DFT results

Formula, Space group, Method, Density of states within about 0.4 eV of the Fermi level [states/eV per atom]
beta-tin silicon, I4_1/amd, r2SCAN meta-GGA, 0.368